Calculated properties

When MnTi2N2 (space group P4/nmm) (double counting: fixed, bands: r2scan, kelvin: 600) is calculated with r2SCAN+DMFT at 600 K with a fixed double counting, paramagnetic, the paramagnetic DMFT band gap is 0.0 eV, the largest dynamically screened local magnetic moment along a single axis in the paramagnetic phase (DMFT) is 0.91 Bohr magnetons and the highest DMFT-calculated instantaneous local moment along the quantization axis is 2.21 Bohr magnetons. We ran r²SCAN on Sc3ZrCo3Pd4Sn4 (space group R3m) (remark: the magnetic order is undecided) and found that its total magnetic moment per atom is 0.1 μB per atom. When ScGaHfO5 (space group Cc) is calculated with r²SCAN, the volume per atom is 11 A^3/atom. When PtSnO4(CO2) (space group P2/m) is calculated with r2SCAN+rVV10, the total magnetic moment per atom is 0.0 μB per atom.